Calculated properties

At the PBEsol level, a neutral Ag vacancy in PdAu9Ag2 [P4/mmm] (24-atom cell, from the pure elements) shows a formation energy of 0.81 eV.
At the PET-OMat-S+D3(BJ) (machine-learned potential) level, a neutral As interstitial in CsMg2Cd2As3 [Pmmm] (32-atom cell, from the pure elements) shows a formation energy of 1.88 eV.
According to PBEsol, a neutral La monovacancy (next to 1 Ge and 5 Se) in La5GeSe4 [No. 87] (30-site supercell, all Δμ = 0 relative to the elemental phases) has a formation energy of 3.07 eV.
At the PBEsol level, a neutral Zn-on-Se antisite (site 5 of 6) in Cd5ZnSe6 [No. 156] (36-site supercell, all Δμ = 0 relative to the elemental phases) (remark: doubtful) shows a formation energy of 3.86 eV.
At the BEEF-vdW level, a neutral B vacancy in Sc2Co6B [Fm-3m] (36-atom cell, from the pure elements) (remark: doubtful: it includes the strain energy of another functional's geometry) shows a formation energy of 1.16 eV.
At the PBEsol level, a neutral Si-on-Ge antisite (site 8 of 8) in SnGe8Si3 [No. 6] (24-site supercell, all Δμ = 0 relative to the elemental phases) shows a formation energy of 0.03 eV.
According to PET-OMAD-S (machine-learned potential), a neutral C monovacancy (site 1 of 4) in Ge7SiC4 [No. 156] (36-site supercell, all Δμ = 0 relative to the elemental phases) has a formation energy of -2.68 eV.
According to r2SCAN+SOC, a neutral Se monovacancy (next to 2 Cd and 2 Zn) in Cd2HgZn3Se6 [No. 8] (36-site supercell, all Δμ = 0 relative to the elemental phases) (remark: doubtful: it includes the strain energy of another functional's geometry) has a formation energy of 2.90 eV.
According to r2SCAN+rVV10, a neutral H monovacancy in LiH2AsOF6 [No. 74] (44-site supercell, all Δμ = 0 relative to the elemental phases) has a formation energy of 3.32 eV.
At the MS-PBEl level, a neutral Ga monovacancy (site 3 of 5) in Ga5Al3P5As3 [No. 1] (32-site supercell, all Δμ = 0 relative to the elemental phases) (remark: doubtful: it includes the strain energy of another functional's geometry) shows a formation energy of 2.54 eV.
At the r2SCAN level, a neutral As-on-Al antisite (site 2 of 8) in Al8PAs5Sb2 [No. 6] (48-site supercell, all Δμ = 0 relative to the elemental phases) shows a formation energy of 2.61 eV.
According to r2SCAN, a neutral Ga monovacancy (next to 4 N) in Ga3N2As [No. 186] (48-site supercell, all Δμ = 0 relative to the elemental phases) (remark: doubtful) has a formation energy of 1.82 eV.
According to r2SCAN, neutral H at an interstitial site in Sc2HfS4 [No. 65] (28-site supercell, all Δμ = 0 relative to the elemental phases) has a formation energy of 0.75 eV.
At the r2SCAN+rVV10 level, a neutral Na vacancy (site 2 of 2) in Na3Sr2CaSb2Bi [Amm2] (36-atom cell, from the pure elements) (remark: doubtful: it includes the strain energy of another functional's geometry) shows a formation energy of 1.61 eV.
At the r2SCAN+SOC level, a neutral Ag monovacancy (next to 9 Ag and 3 Cu) in Ag2Cu2Al3 [No. 160] (28-site supercell, all Δμ = 0 relative to the elemental phases) (remark: doubtful: it includes the strain energy of another functional's geometry) shows a formation energy of 0.87 eV.
At the r2SCAN level, neutral H at an interstitial site in Fe5Ga3 [No. 65] (Fe-rich case, periodic cell with 32 atoms) shows a formation energy of 0.48 eV.
At the SevenNet-0 (machine-learned potential) level, neutral C at an interstitial site in BaMg2InGa [No. 107] (25-site supercell, all Δμ = 0 relative to the elemental phases) shows a formation energy of 1.81 eV.
According to SevenNet-0 (machine-learned potential), a neutral Al monovacancy (10-fold site) in Ca3Ag4Al7 [No. 2] (28-site supercell, all Δμ = 0 relative to the elemental phases) has a formation energy of 1.04 eV.
At the HSE06 level, a neutral O monovacancy in RuTlTeO6 [No. 149] (27-site supercell, all Δμ = 0 relative to the elemental phases) (remark: doubtful: it includes the strain energy of another functional's geometry) shows a formation energy of 2.03 eV.
At the OFR2 level, a neutral Pt monovacancy (next to 6 Mg and 6 Pt) in MgPt2 [No. 141] (Mg-rich case, periodic cell with 24 atoms) (remark: doubtful: it includes the strain energy of another functional's geometry) shows a formation energy of 1.15 eV.
At the r2SCAN level, neutral O at an interstitial site in BaCu [No. 166] (Ba-rich case, periodic cell with 28 atoms) shows a formation energy of -4.71 eV.
At the MACE-MPA-0 (machine-learned potential) level, a neutral native Ca interstitial in Ca3La2 [No. 166] (Ca-rich case, periodic cell with 35 atoms) shows a formation energy of 1.88 eV.
At the HSE06 level, a neutral Mg-on-Cu antisite in Mg3PdCu [No. 63] (30-site supercell, all Δμ = 0 relative to the elemental phases) (remark: doubtful: it includes the strain energy of another functional's geometry) shows a formation energy of 0.38 eV.
According to MS0, a neutral native Ra interstitial in RaSrBr4 [No. 166] (24-site supercell, all Δμ = 0 relative to the elemental phases) (remark: doubtful: it includes the strain energy of another functional's geometry) has a formation energy of 2.27 eV.